Calculated properties

compound  case  theory  remark  reaction energy of the ligand uptake step [eV]
fluorinated (-111) surface of monoclinic ZrO2 with 18.0 F atoms per nm²  reaction Zr(HCOO)* + F* + HCOOH(g) → Zr(HCOO)2* + HF(g) at a top Zr atom (originally bonded to 6 F; already out on the surface, 6.4 Å from its lattice site), after surface restructuring, in a cell of 1.33 nm²  r2SCAN+rVV10  not checked against measurements; includes a rearrangement of the surface; the surface has many rebuilt forms, and lower ones may exist; the surface is metastable, as it has a lower form  -0.36